DFT results

GdAl2 (Fd-3m)
functional: r2SCAN, with a core hole
mean Al 2p3/2 BE (with core hole): 72.18 eV
site-to-site spread in Al 2p3/2 binding energy (max − min): 0.00 eV

orthorhombic NaAg₆Al₆ (Immm)
functional: r2SCAN, with a core hole
mean Al 2p3/2 BE (with core hole): 72.80 eV
site-to-site spread in Al 2p3/2 binding energy (max − min): 0.03 eV

cubic MnAl₃ (Pm-3m), element: Al
functional: r2SCAN, with a core hole
mean Al 2p3/2 BE (with core hole): 72.72 eV
site-to-site spread in Al 2p3/2 binding energy (max − min): 0.00 eV

Na4Au3Al (I4/mcm)
functional: r2SCAN, with a core hole
mean Al 2p3/2 BE (with core hole): 72.69 eV
site-to-site spread in Al 2p3/2 binding energy (max − min): 0.00 eV